Simulation summary

1. ScBi2AlO6 (No. 146), +3% biaxial strain in the (0001) plane, other dimensions held: PBE direction-averaged hole mass m_h (harmonic mean) 3.538 m₀, ΔE vs. the undeformed cell 19.37 meV per atom, average of the two in-plane principal stresses (tension taken as positive) 7.693 GPa
2. Mg2TiSiO6 (No. 146), +0.8% biaxial strain in the (10-10) plane: r2SCAN direction-averaged hole mass m_h (harmonic mean) 1.588 m₀, ΔE vs. the undeformed cell 1.177 meV per atom, average of the two in-plane principal stresses (tension taken as positive) 2.851 GPa
3. ordered In0.5Ga0.5N (No. 8): GLLB-SC direction-averaged hole mass m_h (harmonic mean) 0.367 m₀
4. zinc-blende InP (F-43m), +2.4% biaxial strain in the (001) plane: PBE direction-averaged hole mass m_h (harmonic mean) 0.089 m₀; vs measured: unstrained InP (F-43m): hole mass = 0.64 m_e (density-of-states)
5. Ba2H3NO6 (P-62m), -1% uniaxial strain along [0001]: PBE+D4 (remark: doubtful) direction-averaged hole mass m_h (harmonic mean) 1.460 m₀
6. scandium tantalate (No. 7), at 12 GPa: vdW-DF-C09 (remark: doubtful) direction-averaged hole mass m_h (harmonic mean) 1.348 m₀
7. Na2TaNbO6 (R3), at 4 GPa: revPBE (remark: doubtful) direction-averaged hole mass m_h (harmonic mean) 6.566 m₀
8. B-Ta2O5 (C2/c): r2SCAN direction-averaged hole mass m_h (harmonic mean) 3.899 m₀
9. In2GaAlO6 (No. 146), +1% uniaxial strain along [0001]: PBE direction-averaged hole mass m_h (harmonic mean) 1.707 m₀, ΔE vs. the undeformed cell 0.591 meV per atom, uniaxial normal stress (compression negative) 2.003 GPa
10. Ge2ZrSiO6 (No. 38): SCAN direction-averaged hole mass m_h (harmonic mean) 0.879 m₀
11. Sc2GaN3 (C2/m), -3% uniaxial strain along [100]: PBE direction-averaged hole mass m_h (harmonic mean) 0.530 m₀, ΔE vs. the undeformed cell 11.53 meV per atom, uniaxial normal stress (compression negative) -11.23 GPa
12. Ga4Al2P3As3 (P3m1), +1% uniaxial strain along [11-20]: r2SCAN+D3(BJ) direction-averaged hole mass m_h (harmonic mean) 0.266 m₀
13. Sn2HfS6 (No. 164): r2SCAN+D3(BJ) direction-averaged hole mass m_h (harmonic mean) 1.056 m₀
14. AlPO4 (I-4): r2SCAN (remark: doubtful) direction-averaged hole mass m_h (harmonic mean) 4.052 m₀
15. ordered Sn0.25Si0.75O2 (No. 160): PBE+D3(BJ) direction-averaged hole mass m_h (harmonic mean) 2.192 m₀
16. Sr2HfSnO6 (I4/m): r2SCAN (remark: doubtful) direction-averaged hole mass m_h (harmonic mean) 2.279 m₀